r²SCAN+rVV10 run on amorphous HfO2 with 6.7 OH per nm², surface O atom (bonded to 2 H and Hf; donating an H bond to Cl, donating an H bond to O; 0.1 Å below the adsorbate-free surface's top heavy atom) beside intact adsorbed SiCl2, coverage 0.84 per nm² (remark: one small patch, and a learned potential made the glass; a bond of the surface opens) finished: minimum bond distance r_min(O–H) = 0.97 Å, length of the longest oxygen–hydrogen bond = 1.01 Å, oxygen–hafnium bond length = 2.23 Å, length of the hydrogen bond donated to oxygen, measured between H and the acceptor = 1.62 Å, length of the hydrogen bond donated to chlorine, measured between H and the acceptor = 2.31 Å